Relaxed structures from a DFT study of interstitial H at the threading mixed (a+c) dislocation in AlN (P63mc)

They can include metastable forms and reference structures, such as a clean host or a free molecule. Learned potentials proposed many of the starting structures, and made any amorphous part.

The defect in the dipole's cell (Al336HN336, charge -2, net moment 1 μB), relaxed in r2SCAN:
673
Lattice="18.421 -18.8895 1.8583 18.7425 18.8895 -2.6399 0 0 9.9566" pbc="T T T"
N 21.314 8.983 -1.517
N 22.906 11.651 -1.523
Al 27.488 7.218 -1.387
N 19.845 11.7 -1.397
N 16.714 11.768 -1.445
Al 25.94 9.842 -1.251
Al 13.478 9.987 -1.211
N 18.553 14.427 -1.172
N 21.604 14.373 -1.24
N 15.444 14.556 -1.173
Al 24.433 7.198 -1.071
Al 26.067 4.562 -1.041
Al 15.098 7.231 -1.024
Al 22.876 9.867 -0.984
Al 24.47 12.513 -0.995
Al 23.029 4.516 -0.851
Al 18.248 7.23 -0.892
Al 21.361 7.203 -0.909
Al 16.642 9.947 -0.944
Al 19.783 9.9 -0.879
Al 15.147 12.715 -0.89
N 20.43 17.106 -0.919
N 17.359 17.185 -0.861
Al 27.874 1.995 -0.789
Al 16.821 4.532 -0.815
Al 19.946 4.527 -0.782
Al 21.417 12.569 -0.791
Al 31.372 1.255 -0.664
Al 24.826 1.839 -0.702
Al 18.312 12.613 -0.749
Al 34.503 1.016 -0.58
Al 18.662 1.829 -0.598
Al 21.747 1.822 -0.627
Al 20.125 15.29 -0.516
Al 17.062 15.353 -0.472
N 31.878 4.677 -0.248
Al 18.943 18.022 -0.201
Al 28.472 -3.54 -0.128
Al 9.443 0.457 -0.073
Al 33.414 3.707 -0.052
N 7.088 4.401 -0.024
Al 6.561 0.777 0.067
Al 3.506 0.867 0.092
Al 13.172 -3.682 0.241
Al 30.244 -6.164 0.298
N 8.816 7.067 0.263
Al 5.428 3.532 0.393
N 29.008 4.601 0.371
N 10.369 9.852 0.366
N 10.372 4.26 0.461
N 27.446 7.228 0.493
Al 8.619 3.433 0.593
N 11.958 7.108 0.611
N 25.903 9.867 0.634
Al 11.764 -6.382 0.725
N 8.731 -4.678 0.654
Al 7.181 6.195 0.679
N 13.512 9.958 0.708
N 7.18 -7.288 0.813
Al 30.583 3.792 0.794
N 26.056 4.543 0.84
N 24.416 7.201 0.816
N 13.67 4.416 0.942
Al 29.026 6.363 0.918
N 15.118 7.207 0.889
N 22.856 9.881 0.908
N 24.425 12.552 0.892
Al 10.254 -9.034 0.998
Al 10.281 -3.881 1.022
N 32.727 -1.468 1.042
N 23.037 4.505 1.042
Al 10.358 6.125 1.009
N 18.262 7.22 1.012
N 21.363 7.2 0.987
N 16.662 9.943 0.964
N 19.783 9.905 1.021
N 15.168 12.72 1.018
N 27.913 1.927 1.1
N 16.843 4.507 1.094
N 19.963 4.513 1.119
Al 11.928 8.983 1.13
Al 27.475 8.985 1.061
N 21.391 12.594 1.106
Al 8.749 -6.426 1.224
N 5.847 -4.586 1.193
N 31.366 1.462 1.23
N 24.845 1.817 1.197
N 18.307 12.628 1.155
H 31.022 -3.798 1.32
N 29.577 -0.584 1.326
N 34.511 1.092 1.323
N 12.494 1.616 1.317
N 15.593 1.771 1.299
N 18.682 1.81 1.304
N 21.766 1.806 1.273
Al 25.985 6.328 1.321
Al 13.496 11.83 1.276
N 26.633 -0.851 1.432
Al 27.631 3.719 1.4
Al 13.549 6.272 1.388
Al 24.41 8.973 1.387
Al 15.059 9.053 1.434
N 20.096 15.33 1.38
N 17.07 15.39 1.423
N 7.808 -1.976 1.512
N 20.489 -0.9 1.502
N 23.563 -0.898 1.467
Al 12.151 3.45 1.522
Al 22.924 6.301 1.545
Al 32.542 -3.256 1.551
N 4.753 -1.839 1.634
N 11.313 -1.335 1.631
N 14.336 -0.99 1.629
N 17.414 -0.911 1.552
Al 24.61 3.623 1.63
Al 16.7 6.333 1.582
Al 19.828 6.32 1.629
Al 18.209 9.03 1.585
Al 21.329 8.989 1.565
Al 22.919 11.644 1.566
Al 16.68 11.755 1.621
N 22.321 -14.394 1.718
N 19.204 -3.608 1.73
N 22.278 -3.615 1.684
N 25.366 -3.596 1.704
Al 34.328 -0.737 1.729
Al 15.31 3.595 1.7
Al 21.537 3.614 1.737
Al 19.835 11.687 1.681
N 18.916 18.071 1.694
N 19.211 -14.334 1.751
N 20.905 -6.318 1.845
N 24.015 -6.332 1.85
Al 7.402 -3.757 1.751
N 28.489 -3.514 1.786
Al 31.337 -0.514 1.809
N 9.415 0.486 1.79
Al 26.446 0.97 1.839
Al 18.436 3.625 1.76
N 33.387 3.802 1.821
Al 21.59 14.353 1.846
N 16.155 -14.264 1.92
N 24.063 -11.752 1.909
N 20.921 -11.691 1.871
N 22.523 -9.03 1.904
N 16.152 -3.629 1.857
Al 20.26 0.912 1.95
Al 23.349 0.914 1.904
Al 29.523 1.29 1.89
Al 18.535 14.4 1.909
Al 15.418 14.534 1.91
Al 18.851 -17.969 1.998
N 17.828 -11.644 1.988
N 25.661 -9.057 1.994
N 19.412 -8.994 1.952
N 17.821 -6.306 1.953
N 27.153 -6.298 1.963
Al 4.425 -3.648 2.015
N 6.569 0.815 1.956
Al 14.117 0.843 1.999
N 3.526 0.897 1.99
Al 17.18 0.907 1.974
N 16.332 -8.979 2.141
N 13.145 -3.758 2.107
Al 22.067 -1.8 2.141
Al 25.155 -1.774 2.123
Al 28.258 -1.682 2.089
Al 33.024 2.023 2.077
Al 20.731 -15.298 2.236
N 14.767 -6.342 2.191
N 30.324 -6.253 2.218
Al 18.991 -1.797 2.186
Al 11.174 0.527 2.173
Al 17.339 17.147 2.21
Al 20.404 17.079 2.158
Al 17.667 -15.249 2.332
N 14.765 -11.607 2.276
Al 20.771 -4.509 2.344
Al 23.861 -4.508 2.333
Al 15.929 -1.819 2.274
Al 9.485 -1.475 2.337
Al 6.359 -1.019 2.298
N 5.449 3.565 2.3
Al 22.462 -12.624 2.42
Al 17.716 -4.504 2.441
Al 26.983 -4.451 2.407
Al 12.89 -1.969 2.397
Al 3.269 -0.924 2.374
Al 19.367 -12.582 2.465
Al 20.966 -9.908 2.5
Al 24.082 -9.943 2.519
N 13.261 -8.979 2.468
Al 19.383 -7.202 2.51
Al 22.475 -7.221 2.454
Al 25.606 -7.218 2.515
N 8.635 3.436 2.485
Al 17.889 -9.881 2.626
N 11.714 -6.35 2.603
Al 30.089 -4.407 2.643
N 30.431 3.737 2.571
N 7.203 6.207 2.587
Al 16.312 -12.537 2.67
N 11.723 -11.609 2.699
Al 27.22 -9.974 2.69
Al 16.332 -7.204 2.696
Al 28.752 -7.172 2.721
Al 14.708 -4.553 2.656
Al 8.195 1.597 2.652
Al 5.117 1.739 2.672
Al 2.038 1.803 2.695
N 10.154 -3.668 2.791
N 28.955 6.352 2.8
Al 14.834 -9.86 2.9
N 10.204 -9.007 2.878
Al 31.964 4.625 2.865
N 10.411 6.116 2.931
N 27.424 8.968 2.945
Al 13.292 -7.217 3.025
Al 7.09 4.368 3.04
N 11.966 8.952 3.047
Al 13.293 -12.496 3.078
N 8.694 -6.371 3.102
Al 11.707 -4.564 3.119
N 25.927 6.302 3.208
N 13.544 11.811 3.187
Al 11.785 -9.87 3.291
N 32.548 -3.214 3.343
N 27.526 3.659 3.267
N 13.581 6.247 3.299
Al 8.789 7.069 3.325
N 15.088 9.037 3.345
N 24.373 8.959 3.276
N 12.137 3.451 3.415
N 22.884 6.279 3.441
Al 10.344 9.874 3.432
Al 10.264 -7.262 3.471
N 24.543 3.587 3.523
Al 10.41 4.298 3.544
Al 29.097 4.602 3.488
N 16.702 6.313 3.488
N 19.807 6.302 3.53
N 18.216 9.024 3.489
N 21.314 8.983 3.462
N 22.906 11.651 3.456
N 16.714 11.766 3.533
N 7.304 -3.67 3.616
N 34.323 -0.682 3.612
N 15.291 3.569 3.606
N 21.49 3.584 3.637
Al 27.488 7.219 3.591
N 19.845 11.701 3.581
N 31.346 -0.508 3.672
N 26.397 0.938 3.741
N 18.404 3.597 3.664
Al 11.941 7.136 3.672
Al 25.939 9.842 3.728
N 21.603 14.374 3.739
Al 8.851 -4.636 3.772
N 23.297 0.881 3.805
N 29.497 1.265 3.774
Al 13.479 9.987 3.768
N 18.551 14.427 3.809
N 15.447 14.545 3.812
N 18.869 -17.933 3.9
Al 7.227 -7.274 3.91
N 4.366 -3.601 3.905
N 14.092 0.804 3.894
N 17.145 0.871 3.873
N 20.215 0.879 3.851
Al 26.067 4.562 3.937
Al 24.433 7.198 3.907
N 22.022 -1.831 4.042
N 25.113 -1.803 4.025
N 28.221 -1.706 3.991
N 11.155 0.553 4.047
N 33.022 2.064 3.957
Al 13.646 4.467 4.003
Al 15.098 7.23 3.954
Al 16.643 9.946 4.034
Al 22.876 9.867 3.994
Al 24.47 12.514 3.983
N 20.748 -15.269 4.138
N 18.946 -1.831 4.084
Al 32.731 -1.591 4.138
Al 23.029 4.516 4.127
Al 18.248 7.23 4.086
Al 21.362 7.203 4.069
Al 19.783 9.9 4.1
Al 15.144 12.711 4.092
N 20.43 17.106 4.06
N 17.357 17.183 4.117
N 17.672 -15.209 4.225
N 20.729 -4.534 4.242
N 23.819 -4.534 4.236
N 15.887 -1.86 4.169
N 9.431 -1.375 4.237
N 6.307 -0.964 4.199
Al 27.875 1.996 4.19
Al 16.822 4.532 4.164
Al 19.946 4.526 4.196
Al 18.31 12.614 4.229
Al 21.416 12.569 4.187
N 22.47 -12.604 4.321
Al 5.86 -4.608 4.292
N 17.667 -4.534 4.333
N 26.919 -4.483 4.309
N 12.872 -2.025 4.275
N 3.225 -0.875 4.273
Al 31.375 1.257 4.318
Al 24.826 1.838 4.277
N 19.363 -12.56 4.36
N 20.953 -9.902 4.398
N 24.081 -9.945 4.425
N 19.351 -7.213 4.405
N 22.452 -7.233 4.356
N 25.591 -7.242 4.426
N 29.943 -4.516 4.448
Al 29.592 -0.564 4.418
Al 34.508 1.021 4.402
Al 12.496 1.688 4.388
Al 15.578 1.805 4.373
Al 18.663 1.829 4.381
Al 21.748 1.821 4.352
N 17.864 -9.873 4.517
N 14.642 -4.59 4.539
Al 23.554 -0.882 4.547
Al 26.634 -0.828 4.515
N 8.147 1.66 4.542
Al 20.123 15.29 4.463
Al 17.052 15.353 4.507
Al 17.38 -17.017 4.627
N 16.297 -12.507 4.555
N 27.232 -9.999 4.603
N 16.285 -7.217 4.584
N 28.741 -7.237 4.631
Al 7.754 -2.049 4.612
Al 17.402 -0.886 4.63
Al 20.476 -0.884 4.58
N 2.003 1.848 4.593
N 5.081 1.786 4.571
Al 4.722 -1.871 4.713
Al 11.285 -1.212 4.727
Al 14.326 -0.945 4.705
N 31.879 4.68 4.731
Al 19.246 -14.369 4.834
Al 22.34 -14.422 4.793
N 14.795 -9.859 4.785
Al 19.197 -3.592 4.811
Al 22.266 -3.601 4.761
Al 25.352 -3.579 4.778
Al 18.941 18.021 4.776
Al 20.937 -11.702 4.95
N 13.232 -7.242 4.908
Al 20.904 -6.307 4.923
Al 24.009 -6.317 4.922
Al 16.154 -3.604 4.943
Al 28.492 -3.528 4.857
Al 9.444 0.457 4.905
Al 33.414 3.709 4.928
Al 16.211 -14.305 5.014
N 13.253 -12.487 4.954
Al 24.06 -11.758 4.979
Al 19.427 -8.992 5.034
Al 22.523 -9.025 4.978
Al 17.831 -6.294 5.037
Al 27.146 -6.272 5.028
N 11.62 -4.642 4.986
Al 6.561 0.777 5.045
N 7.088 4.401 4.955
Al 17.864 -11.659 5.075
Al 25.649 -9.046 5.062
Al 3.507 0.868 5.071
N 11.736 -9.885 5.172
Al 16.361 -8.978 5.23
Al 13.172 -3.682 5.219
N 8.816 7.068 5.24
N 10.206 -7.291 5.35
Al 14.789 -6.323 5.286
Al 30.271 -6.149 5.285
N 29.006 4.603 5.348
N 10.368 9.854 5.342
Al 14.822 -11.626 5.37
Al 5.428 3.532 5.372
N 10.372 4.261 5.439
N 27.446 7.229 5.471
Al 13.305 -8.993 5.563
N 8.731 -4.678 5.632
Al 8.619 3.433 5.572
N 11.958 7.108 5.589
N 25.903 9.868 5.612
Al 11.764 -6.382 5.704
Al 7.182 6.195 5.657
N 13.513 9.955 5.688
Al 11.782 -11.636 5.798
N 7.18 -7.288 5.791
Al 30.581 3.799 5.77
N 26.056 4.544 5.819
N 24.416 7.201 5.794
N 13.67 4.415 5.92
Al 29.026 6.365 5.897
N 15.119 7.207 5.868
N 16.663 9.942 5.943
N 22.856 9.882 5.887
N 24.425 12.552 5.871
Al 10.254 -9.034 5.976
Al 10.281 -3.881 6
N 32.721 -1.481 6.023
N 23.037 4.505 6.021
Al 10.358 6.125 5.987
N 18.263 7.219 5.991
N 21.363 7.2 5.965
Al 27.475 8.985 6.04
N 19.783 9.906 5.999
N 15.167 12.713 6.001
N 27.913 1.929 6.078
N 16.843 4.507 6.072
N 19.963 4.512 6.097
Al 11.927 8.983 6.108
N 18.306 12.628 6.133
N 21.39 12.595 6.085
Al 8.748 -6.426 6.202
N 5.847 -4.586 6.171
N 31.369 1.456 6.211
N 24.845 1.817 6.176
N 29.572 -0.579 6.303
N 34.511 1.086 6.304
N 12.494 1.616 6.296
N 15.593 1.771 6.277
N 18.682 1.81 6.283
N 21.766 1.806 6.252
Al 25.984 6.328 6.299
Al 13.494 11.828 6.257
N 23.564 -0.898 6.445
N 26.633 -0.85 6.411
Al 27.631 3.721 6.379
Al 13.548 6.272 6.366
Al 24.41 8.973 6.365
Al 15.06 9.052 6.412
N 20.09 15.33 6.359
N 17.054 15.389 6.402
N 17.354 -16.967 6.523
Al 32.457 -3.298 6.474
N 7.808 -1.976 6.49
N 17.414 -0.911 6.53
N 20.49 -0.901 6.48
Al 12.151 3.45 6.5
Al 22.924 6.301 6.524
Al 21.329 8.989 6.544
Al 22.919 11.644 6.544
N 4.753 -1.839 6.613
N 11.313 -1.335 6.61
N 14.337 -0.99 6.607
Al 24.61 3.623 6.608
Al 16.701 6.333 6.56
Al 19.828 6.32 6.607
Al 18.21 9.029 6.563
Al 16.681 11.753 6.599
N 22.321 -14.394 6.696
N 19.212 -14.333 6.729
Al 7.402 -3.757 6.729
N 19.205 -3.608 6.708
N 22.279 -3.615 6.662
N 25.37 -3.597 6.68
Al 34.321 -0.747 6.706
Al 15.31 3.595 6.678
Al 18.436 3.625 6.738
Al 21.537 3.614 6.716
Al 19.834 11.688 6.659
N 18.911 18.07 6.673
N 20.921 -11.691 6.849
N 20.905 -6.318 6.824
N 24.016 -6.332 6.828
N 16.152 -3.629 6.835
N 28.493 -3.51 6.758
Al 31.33 -0.529 6.788
N 9.415 0.486 6.768
Al 26.447 0.971 6.817
N 33.387 3.8 6.8
Al 21.587 14.353 6.823
N 16.156 -14.263 6.899
N 24.063 -11.752 6.887
N 19.412 -8.993 6.93
N 22.523 -9.03 6.882
N 17.822 -6.306 6.931
N 27.154 -6.298 6.944
N 6.569 0.815 6.934
Al 20.261 0.912 6.928
Al 23.349 0.914 6.882
Al 29.526 1.292 6.868
Al 18.526 14.401 6.884
Al 15.396 14.528 6.871
Al 18.853 -17.968 6.976
N 17.829 -11.644 6.966
N 25.661 -9.056 6.972
Al 4.424 -3.648 6.993
Al 14.117 0.843 6.977
N 3.525 0.897 6.969
Al 17.18 0.907 6.952
N 16.332 -8.978 7.119
N 13.145 -3.758 7.085
Al 22.068 -1.8 7.119
Al 25.156 -1.775 7.1
Al 28.259 -1.682 7.068
Al 33.023 2.019 7.053
Al 20.402 17.079 7.136
Al 20.732 -15.298 7.214
N 14.767 -6.342 7.169
N 30.335 -6.268 7.191
Al 18.991 -1.797 7.164
Al 11.174 0.526 7.151
Al 17.334 17.146 7.188
Al 17.668 -15.247 7.311
N 14.765 -11.606 7.254
Al 20.771 -4.508 7.322
Al 23.863 -4.508 7.311
Al 15.93 -1.819 7.252
Al 9.485 -1.475 7.316
Al 6.359 -1.02 7.276
N 5.449 3.565 7.278
Al 19.367 -12.581 7.443
Al 22.463 -12.624 7.398
N 13.261 -8.978 7.446
Al 22.475 -7.22 7.432
Al 17.716 -4.504 7.419
Al 26.989 -4.451 7.388
Al 12.891 -1.969 7.375
Al 3.268 -0.924 7.353
Al 20.966 -9.908 7.478
Al 24.082 -9.943 7.497
Al 19.383 -7.202 7.489
Al 25.606 -7.218 7.495
N 8.635 3.435 7.463
N 30.43 3.736 7.546
Al 16.313 -12.536 7.648
Al 17.889 -9.881 7.604
N 11.714 -6.35 7.582
Al 14.708 -4.553 7.634
Al 30.112 -4.403 7.613
Al 8.195 1.597 7.63
N 7.202 6.205 7.565
N 11.723 -11.608 7.677
Al 27.221 -9.973 7.667
Al 16.332 -7.204 7.674
Al 28.754 -7.168 7.702
Al 5.117 1.739 7.651
Al 2.037 1.802 7.673
N 10.154 -3.668 7.769
Al 31.964 4.623 7.842
N 28.955 6.351 7.778
Al 14.834 -9.859 7.878
N 10.204 -9.007 7.857
N 10.411 6.115 7.909
N 27.424 8.968 7.924
Al 13.292 -7.217 8.004
Al 7.09 4.367 8.018
N 11.965 8.949 8.026
Al 13.294 -12.493 8.056
N 8.694 -6.371 8.081
Al 11.707 -4.563 8.097
N 27.526 3.66 8.245
N 25.927 6.302 8.186
N 13.535 11.815 8.171
Al 11.785 -9.869 8.269
N 32.505 -3.233 8.288
N 13.582 6.246 8.277
Al 8.787 7.066 8.303
N 15.088 9.038 8.324
N 24.373 8.959 8.254
Al 10.264 -7.262 8.449
N 12.137 3.451 8.393
N 22.884 6.279 8.419
Al 10.339 9.863 8.411
N 24.543 3.587 8.501
Al 10.41 4.297 8.522
Al 29.098 4.6 8.467
N 16.702 6.313 8.466
N 19.807 6.302 8.508
N 18.216 9.025 8.467
N 7.303 -3.67 8.594
N 34.312 -0.693 8.589
N 15.291 3.569 8.585
N 18.404 3.597 8.642
N 21.489 3.584 8.615
Al 11.941 7.135 8.65
N 31.339 -0.514 8.653
N 26.396 0.938 8.719
Al 8.85 -4.636 8.751
N 20.215 0.879 8.829
N 23.296 0.881 8.783
N 29.495 1.264 8.752
N 18.869 -17.934 8.878
Al 7.227 -7.273 8.889
N 4.364 -3.601 8.883
N 14.091 0.804 8.872
N 17.145 0.871 8.851
N 33.02 2.061 8.934
N 22.02 -1.831 9.02
N 25.109 -1.802 9.002
N 28.216 -1.709 8.97
N 11.155 0.553 9.025
Al 13.646 4.466 8.982
N 20.747 -15.27 9.116
N 15.886 -1.86 9.147
N 18.946 -1.831 9.062
Al 32.716 -1.605 9.108
N 17.672 -15.21 9.204
N 20.727 -4.534 9.22
N 23.812 -4.535 9.213
N 9.43 -1.375 9.215
N 6.306 -0.964 9.178
N 19.363 -12.56 9.338
N 22.469 -12.605 9.3
N 22.451 -7.234 9.334
Al 5.859 -4.607 9.27
N 17.666 -4.535 9.311
N 26.897 -4.483 9.288
N 12.872 -2.025 9.253
N 3.223 -0.875 9.251
N 20.953 -9.903 9.376
N 24.08 -9.946 9.403
N 19.35 -7.213 9.383
N 25.588 -7.244 9.405
N 29.865 -4.572 9.389
Al 29.588 -0.567 9.397
Al 12.496 1.688 9.366
Al 15.578 1.805 9.352
N 16.296 -12.507 9.533
N 17.864 -9.873 9.495
N 14.642 -4.59 9.517
Al 23.552 -0.881 9.525
Al 26.63 -0.829 9.492
N 8.146 1.66 9.52
N 5.08 1.786 9.549
Al 17.379 -17.019 9.606
N 27.229 -10.005 9.581
N 28.73 -7.256 9.611
N 16.285 -7.217 9.562
Al 7.753 -2.049 9.59
Al 17.401 -0.886 9.608
Al 20.475 -0.884 9.558
N 2.001 1.848 9.572
Al 22.262 -3.6 9.74
Al 4.72 -1.87 9.691
Al 11.285 -1.212 9.705
Al 14.325 -0.945 9.683
Al 19.245 -14.369 9.813
Al 22.34 -14.422 9.771
N 14.794 -9.859 9.763
Al 19.195 -3.592 9.789
Al 25.341 -3.578 9.757
N 13.252 -12.488 9.933
Al 20.937 -11.703 9.928
N 13.232 -7.243 9.887
Al 20.903 -6.307 9.902
Al 24.008 -6.317 9.899
Al 16.154 -3.604 9.921
Al 16.211 -14.306 9.992
Al 24.059 -11.759 9.957
Al 19.426 -8.992 10.012
Al 22.523 -9.025 9.957
Al 25.648 -9.047 10.04
Al 17.83 -6.294 10.015
Al 27.143 -6.273 10.002
N 11.62 -4.642 9.964
Al 17.864 -11.659 10.054
N 11.736 -9.885 10.15
Al 16.361 -8.978 10.208
Al 14.822 -11.627 10.349
N 10.206 -7.291 10.328
Al 14.789 -6.323 10.264
Al 13.305 -8.993 10.541
Al 11.782 -11.636 10.777
N 17.351 -16.97 11.501
